| Crystal | Space group | Method | Volume per atom [Å3/atom] |
|---|---|---|---|
| BaAl₃Si | I4mm, no. 107 | r2SCAN meta-GGA | 22.5 |